## In3SbS6 (P21/m), holes
r²SCAN with spin–orbit coupling results
Seebeck coefficient (1e+18 cm⁻³ doping, 900 K): 750 μV K⁻¹
Seebeck coefficient (1e+19 cm⁻³ doping, 900 K): 552 μV K⁻¹
Seebeck coefficient (1e+20 cm⁻³ doping, 900 K): 354 μV K⁻¹
Seebeck coefficient (1e+21 cm⁻³ doping, 900 K): 166 μV K⁻¹

## Sr3Bi2 (R-3), holes
HSE06 with spin–orbit coupling results
Seebeck coefficient (1e+18 cm⁻³ doping, 900 K): 94 μV K⁻¹
Seebeck coefficient (1e+19 cm⁻³ doping, 900 K): 159 μV K⁻¹
Seebeck coefficient (1e+20 cm⁻³ doping, 900 K): 125 μV K⁻¹

## Bi10O12(SeO4)3 (C2), electrons
HSE06 with spin–orbit coupling results
Seebeck coefficient (1e+18 cm⁻³ doping, 900 K): -644 μV K⁻¹
Seebeck coefficient (1e+19 cm⁻³ doping, 900 K): -446 μV K⁻¹
Seebeck coefficient (1e+20 cm⁻³ doping, 900 K): -250 μV K⁻¹
Seebeck coefficient (1e+21 cm⁻³ doping, 900 K): -75 μV K⁻¹

## zinc blende AlN, electrons
r²SCAN with spin–orbit coupling results
Seebeck coefficient (1e+18 cm⁻³ doping, 900 K): -607 μV K⁻¹
Seebeck coefficient (1e+19 cm⁻³ doping, 900 K): -410 μV K⁻¹
Seebeck coefficient (1e+20 cm⁻³ doping, 900 K): -219 μV K⁻¹
Seebeck coefficient (1e+21 cm⁻³ doping, 900 K): -72 μV K⁻¹